DFT results

| crystal | space group | system | method | remark | top zone-centre optical mode [cm⁻¹] |
|---|---|---|---|---|---|
| CoP | I41md | - | DFT (LDA) | without LO-TO splitting | 394 |
| trigonal Cd₃HgMn₂Te₆ | P3m1 | - | DFT-r2SCAN | not the ground state; without LO-TO splitting | 197 |
| α-tin monosulfide | - | under uniaxial strain of -2.25% in the [010] direction, other dimensions fixed | PET-MAD-S 1.6 (machine-learned potential) | without LO-TO splitting | 277 |
| monoclinic TlSbF₄ | C2 | biaxially strained by +2% in the (001) plane | MACE-MPA-0 (machine-learned potential) | without LO-TO splitting | 494 |
| tetragonal Rb₂PoBr₆ | I4/m | - | SG4 | without LO-TO splitting | 175 |
| orthorhombic InGa₃PAs₃ | Amm2 | - | GFN1-xTB (tight binding) | without LO-TO splitting | 290 |
| trigonal BaV₂PdO₈ | P3̄ | biaxially strained by +1% in the (112̄0) plane | DFT-r2SCAN | without LO-TO splitting | 941 |
| CsNbCl6 | R-3m | - | r2SCAN+D3(BJ) | without LO-TO splitting | 373 |
| KBaAgVSe4 | I-4 | - | DFT-PBEsol | without LO-TO splitting | 324 |
| rhombohedral Mg₂Zn₃Al | R3̄m | biaxially strained by -1.6% in the (0001) plane | DFT-HSE06 | without LO-TO splitting | 327 |
| PtGe2 | Fm-3m | - | DFT-HSE06 | without LO-TO splitting | 175 |
| tetragonal Fe₄Ir | I4/m | under uniaxial strain of +3% in the [110] direction, other dimensions fixed | DFT-r2SCAN | without LO-TO splitting | 289 |
| MnIn2S2Se2 | P1 | on the lattice of MnGa2S2Se2 | DFT-r2SCAN | without LO-TO splitting | 343 |
| L12 titanium trialuminide | Pm3̄m | biaxially strained by -0.5% in the (001) plane | DFT-PBEsol | without LO-TO splitting | 358 |
| monoclinic Pb₃ZnSeTe₃ | Pm | - | MACE-MPA-0 (machine-learned potential) | without LO-TO splitting | 184 |
| Cd3Au2Zn | P4/mmm | - | PET-OMAD-S (machine-learned potential) | without LO-TO splitting | 152 |